Calculated properties

With r2SCAN+rVV10, we obtain for a 4-atom Rh cluster on bare AlN(10-10) (lowest heaped or upright form) a smallest Rh-Rh separation within the cluster of 2.38 Å, a shortest bond length to surface N of 2.13 Å, an overall charge state of the cluster from Bader charge analysis of -0.58 e, a net spin magnetisation of the cluster by Hirshfeld partitioning of 3.9 Bohr magnetons and an adhesion energy relative to the free cluster frozen in its supported geometry (positive = bound) of 7.17 eV.

With r2SCAN+rVV10, we obtain for Rh cluster with 3 atoms on Pt(111) (minimum-energy surface-parallel geometry) (remark: includes a change of the slab's own moment; the program warned about an electronic state) a smallest Rh-Rh separation within the cluster of 2.57 Å, a shortest bond length to surface Pt of 2.58 Å, an overall charge state of the cluster from Bader charge analysis of 0.55 e, a net spin magnetisation of the cluster by Hirshfeld partitioning of 4.2 Bohr magnetons and an adhesion energy relative to the free cluster frozen in its supported geometry (positive = bound) of 8.84 eV.

With r2SCAN+rVV10, we obtain for a supported cluster of 3 rhodium atoms on bare β-Si₃N₄(0001) (minimum-energy surface-parallel geometry) (remark: the surface is metastable, as it has a lower form) a smallest Rh-Rh separation within the cluster of 2.66 Å, a shortest bond length to surface N of 1.98 Å, an overall charge state of the cluster from Bader charge analysis of -0.38 e, a net spin magnetisation of the cluster by Hirshfeld partitioning of 2.7 Bohr magnetons and an adhesion energy relative to the free cluster frozen in its supported geometry (positive = bound) of 10.99 eV.

With r2SCAN+rVV10, we obtain for a cluster of 3 Rh atoms on the bare MgO(100) surface (lowest in energy among the heaped or upright isomers) a smallest Rh-Rh separation within the cluster of 2.32 Å, a shortest bond length to surface O of 2.09 Å, an overall charge state of the cluster from Bader charge analysis of -0.38 e, a net spin magnetisation of the cluster by Hirshfeld partitioning of 2.7 Bohr magnetons and an adhesion energy relative to the free cluster frozen in its supported geometry (positive = bound) of 2.79 eV.

Calculations on a 6-atom Rh cluster on monolayer MoSe2 (lowest flat-lying form) with r2SCAN+rVV10 (remark: the flat form isn't level) yield a smallest Rh-Rh separation within the cluster of 2.49 Å, a shortest bond length to surface Se of 2.30 Å, an overall charge state of the cluster from Bader charge analysis of 0.04 e, a net spin magnetisation of the cluster by Hirshfeld partitioning of 3.6 Bohr magnetons and an adhesion energy relative to the free cluster frozen in its supported geometry (positive = bound) of 8.01 eV.

Calculations on Rh5 cluster adsorbed on clean alpha-Al₂O₃(0001) (lowest in energy among the heaped or upright isomers) with r2SCAN+rVV10 yield a smallest Rh-Rh separation within the cluster of 2.34 Å, a shortest bond length to surface O of 2.12 Å, an overall charge state of the cluster from Bader charge analysis of -0.23 e, a net spin magnetisation of the cluster by Hirshfeld partitioning of 4.8 Bohr magnetons and an adhesion energy relative to the free cluster frozen in its supported geometry (positive = bound) of 5.66 eV.

Calculations on a 6-atom Rh cluster on monolayer 1T-PtSe2 (lowest heaped or upright form) with r2SCAN+rVV10 yield a smallest Rh-Rh separation within the cluster of 2.47 Å, a shortest bond length to surface Se of 2.31 Å, an overall charge state of the cluster from Bader charge analysis of 0.37 e, a net spin magnetisation of the cluster by Hirshfeld partitioning of 1.6 Bohr magnetons and an adhesion energy relative to the free cluster frozen in its supported geometry (positive = bound) of 7.31 eV.

Calculations on a cluster of 6 Rh atoms on the bare TiN(100) surface (minimum-energy surface-parallel geometry) with r2SCAN+rVV10 yield a smallest Rh-Rh separation within the cluster of 2.52 Å, a shortest bond length to surface N of 1.96 Å, an overall charge state of the cluster from Bader charge analysis of -1.79 e, a net spin magnetisation of the cluster by Hirshfeld partitioning of 0.0 Bohr magnetons and an adhesion energy relative to the free cluster frozen in its supported geometry (positive = bound) of 13.45 eV.

With r2SCAN+rVV10, we obtain for a 6-atom Rh cluster on monolayer MoS2 (lowest flat-lying form) (remark: the program warned about an electronic state; the flat form isn't level) a smallest Rh-Rh separation within the cluster of 2.50 Å, a shortest bond length to surface S of 2.19 Å, an overall charge state of the cluster from Bader charge analysis of 0.67 e, a net spin magnetisation of the cluster by Hirshfeld partitioning of 3.3 Bohr magnetons and an adhesion energy relative to the free cluster frozen in its supported geometry (positive = bound) of 9.18 eV.

With r2SCAN+rVV10, we obtain for Rh cluster with 4 atoms on Mo(110) (minimum-energy surface-parallel geometry) a smallest Rh-Rh separation within the cluster of 2.76 Å, a shortest bond length to surface Mo of 2.42 Å, an overall charge state of the cluster from Bader charge analysis of -2.40 e, a net spin magnetisation of the cluster by Hirshfeld partitioning of 0.0 Bohr magnetons and an adhesion energy relative to the free cluster frozen in its supported geometry (positive = bound) of 20.08 eV.

Calculations on a cluster of 3 Rh atoms on the bare RuAl(110) surface (lowest in energy among the heaped or upright isomers) with GGA-PBEsol (remark: the heaped form may be barely stable, or a saddle) yield a smallest Rh-Rh separation within the cluster of 2.37 Å, a shortest bond length to surface Al of 2.39 Å, an overall charge state of the cluster from Bader charge analysis of -0.92 e, a net spin magnetisation of the cluster by Hirshfeld partitioning of 0.9 Bohr magnetons and an adhesion energy relative to the free cluster frozen in its supported geometry (positive = bound) of 8.08 eV.

With r2SCAN+rVV10, we obtain for a 2-atom Rh cluster on bare Si0.5Ge0.5(100), with buckled dimers (p(2×2)) (lowest energy found, reactions with the surface allowed) (remark: an atom lies within the surface; it reacts with the surface, and a lower structure may well be missing) a smallest Rh-Rh separation within the cluster of 2.95 Å, a shortest bond length to surface Si of 2.28 Å, a net spin magnetisation of the cluster by Hirshfeld partitioning of 0.0 Bohr magnetons and an adhesion energy relative to the free cluster frozen in its supported geometry (positive = bound) of 9.24 eV.

With r2SCAN+rVV10, we obtain for a 2-atom Rh cluster on monolayer MoTe2 (lowest flat-lying form) a smallest Rh-Rh separation within the cluster of 2.62 Å, a shortest bond length to surface Te of 2.47 Å, an overall charge state of the cluster from Bader charge analysis of -0.31 e, a net spin magnetisation of the cluster by Hirshfeld partitioning of 1.6 Bohr magnetons and an adhesion energy relative to the free cluster frozen in its supported geometry (positive = bound) of 4.29 eV.

Calculations on Rh cluster with 5 atoms on Cu(111) (minimum-energy surface-parallel geometry) with r2SCAN+rVV10 (remark: the program warned about an electronic state) yield a smallest Rh-Rh separation within the cluster of 2.43 Å, a shortest bond length to surface Cu of 2.47 Å, an overall charge state of the cluster from Bader charge analysis of -0.54 e, a net spin magnetisation of the cluster by Hirshfeld partitioning of 5.4 Bohr magnetons and an adhesion energy relative to the free cluster frozen in its supported geometry (positive = bound) of 11.17 eV.

With r2SCAN+rVV10, we obtain for a cluster of 6 Rh atoms on the bare ZrN(100) surface (lowest in energy among the heaped or upright isomers) a smallest Rh-Rh separation within the cluster of 2.58 Å, a shortest bond length to surface N of 1.98 Å, an overall charge state of the cluster from Bader charge analysis of -2.76 e, a net spin magnetisation of the cluster by Hirshfeld partitioning of 0.0 Bohr magnetons and an adhesion energy relative to the free cluster frozen in its supported geometry (positive = bound) of 17.91 eV.

With r2SCAN+rVV10, we obtain for Rh cluster with 5 atoms on Ir(111) (lowest in energy among the heaped or upright isomers) a smallest Rh-Rh separation within the cluster of 2.54 Å, a shortest bond length to surface Ir of 2.50 Å, an overall charge state of the cluster from Bader charge analysis of 0.34 e, a net spin magnetisation of the cluster by Hirshfeld partitioning of 4.1 Bohr magnetons and an adhesion energy relative to the free cluster frozen in its supported geometry (positive = bound) of 12.06 eV.

With GGA-PBEsol, we obtain for Rh cluster with 4 atoms on Ti(0001) (minimum-energy surface-parallel geometry) (remark: includes a change of the slab's own moment; the program warned about an electronic state; the slab's magnetism may be an artefact) a smallest Rh-Rh separation within the cluster of 2.71 Å, a shortest bond length to surface Ti of 2.29 Å, a net spin magnetisation of the cluster by Hirshfeld partitioning of 0.0 Bohr magnetons and an adhesion energy relative to the free cluster frozen in its supported geometry (positive = bound) of 23.79 eV.

With r2SCAN+rVV10, we obtain for a cluster of 2 rhodium atoms on the (100) face of silicon (2×1 reconstruction), with one OH and one H coadsorbed on every dimer and all OH lined up on one side of the row (lowest energy found, reactions with the surface allowed) (remark: an atom lies within the surface; it reacts with the surface, and a lower structure may well be missing) a smallest Rh-Rh separation within the cluster of 3.20 Å, a shortest bond length to surface Si of 2.24 Å, an overall charge state of the cluster from Bader charge analysis of -1.67 e, a net spin magnetisation of the cluster by Hirshfeld partitioning of 0.0 Bohr magnetons and an adhesion energy relative to the free cluster frozen in its supported geometry (positive = bound) of 9.14 eV.

Calculations on a supported Rh_4 cluster on the θ-TaN(0001) surface with a complete NH layer in the next N positions (lowest in energy among the heaped or upright isomers) with GGA-PBEsol (remark: an idealized termination) yield a smallest Rh-Rh separation within the cluster of 2.40 Å, a shortest bond length to surface N of 2.14 Å, an overall charge state of the cluster from Bader charge analysis of 0.11 e, a net spin magnetisation of the cluster by Hirshfeld partitioning of 0.0 Bohr magnetons and an adhesion energy relative to the free cluster frozen in its supported geometry (positive = bound) of 2.62 eV.

Calculations on a cluster of 4 Rh atoms on the bare NiAl(110) surface (lowest in energy among the heaped or upright isomers) with r2SCAN+rVV10 yield a smallest Rh-Rh separation within the cluster of 2.44 Å, a shortest bond length to surface Al of 2.38 Å, an overall charge state of the cluster from Bader charge analysis of -2.31 e, a net spin magnetisation of the cluster by Hirshfeld partitioning of 1.5 Bohr magnetons and an adhesion energy relative to the free cluster frozen in its supported geometry (positive = bound) of 8.98 eV.

With r2SCAN+rVV10, we obtain for a 2-atom Rh cluster on bare C54-TiSi2(001) (lowest energy found, reactions with the surface allowed) (remark: it reacts with the surface, and a lower structure may well be missing; the thin slab distorts; the surface is metastable, as it has a lower form) a smallest Rh-Rh separation within the cluster of 3.23 Å, a shortest bond length to surface Si of 2.25 Å, an overall charge state of the cluster from Bader charge analysis of -2.50 e, a net spin magnetisation of the cluster by Hirshfeld partitioning of 0.0 Bohr magnetons and an adhesion energy relative to the free cluster frozen in its supported geometry (positive = bound) of 11.69 eV.

Calculations on Rh_3/CoSi₂(111) (bare, Si-Co-Si-terminated) (lowest energy found, reactions with the surface allowed) with r2SCAN+rVV10 (remark: it reacts with the surface, and a lower structure may well be missing) yield a smallest Rh-Rh separation within the cluster of 2.45 Å, a shortest bond length to surface Si of 2.23 Å, an overall charge state of the cluster from Bader charge analysis of -1.79 e, a net spin magnetisation of the cluster by Hirshfeld partitioning of 0.0 Bohr magnetons and an adhesion energy relative to the free cluster frozen in its supported geometry (positive = bound) of 13.19 eV.

With GGA-PBEsol, we obtain for a cluster of 4 Rh atoms on the bare RuO₂(110) surface (lowest in energy among the heaped or upright isomers) (remark: the slab's magnetism may be an artefact) a smallest Rh-Rh separation within the cluster of 2.42 Å, a shortest bond length to surface O of 1.94 Å, an overall charge state of the cluster from Bader charge analysis of 1.04 e, a net spin magnetisation of the cluster by Hirshfeld partitioning of 0.1 Bohr magnetons and an adhesion energy relative to the free cluster frozen in its supported geometry (positive = bound) of 7.35 eV.

Calculations on a 2-atom Rh cluster on bare TiC(100) (lowest heaped or upright form) with r2SCAN+rVV10 yield a smallest Rh-Rh separation within the cluster of 2.39 Å, a shortest bond length to surface C of 2.09 Å, an overall charge state of the cluster from Bader charge analysis of -0.07 e, a net spin magnetisation of the cluster by Hirshfeld partitioning of 2.7 Bohr magnetons and an adhesion energy relative to the free cluster frozen in its supported geometry (positive = bound) of 3.62 eV.

With GGA-PBEsol, we obtain for a 4-atom Rh cluster on Rh(111) (lowest flat-lying form) (remark: its magnetic state differs between methods) a smallest Rh-Rh separation within the cluster of 2.57 Å, a shortest bond length to surface Rh of 2.52 Å, an overall charge state of the cluster from Bader charge analysis of -0.02 e, a net spin magnetisation of the cluster by Hirshfeld partitioning of 0.0 Bohr magnetons and an adhesion energy relative to the free cluster frozen in its supported geometry (positive = bound) of 11.58 eV.

With r2SCAN+rVV10, we obtain for a 4-atom Rh cluster on bare α-MoO3(010) (lowest flat-lying form) a smallest Rh-Rh separation within the cluster of 2.54 Å, a shortest bond length to surface O of 1.96 Å, an overall charge state of the cluster from Bader charge analysis of 1.67 e, a net spin magnetisation of the cluster by Hirshfeld partitioning of 0.0 Bohr magnetons and an adhesion energy relative to the free cluster frozen in its supported geometry (positive = bound) of 7.18 eV.

With r2SCAN+rVV10, we obtain for a 4-atom Rh cluster on Ag(111) (lowest heaped or upright form) (remark: its magnetic state differs between methods) a smallest Rh-Rh separation within the cluster of 2.41 Å, a shortest bond length to surface Ag of 2.69 Å, an overall charge state of the cluster from Bader charge analysis of -0.05 e, a net spin magnetisation of the cluster by Hirshfeld partitioning of 5.8 Bohr magnetons and an adhesion energy relative to the free cluster frozen in its supported geometry (positive = bound) of 5.56 eV.

Calculations on Rh_2 on W(110)-(2×1)-O (0.5 ML, threefold hollow sites) (lowest energy found, reactions with the surface allowed) with r2SCAN+rVV10 (remark: it reacts with the surface, and a lower structure may well be missing) yield a smallest Rh-Rh separation within the cluster of 2.65 Å, a shortest bond length to surface O of 2.51 Å, an overall charge state of the cluster from Bader charge analysis of -0.66 e, a net spin magnetisation of the cluster by Hirshfeld partitioning of 0.0 Bohr magnetons and an adhesion energy relative to the free cluster frozen in its supported geometry (positive = bound) of 8.32 eV.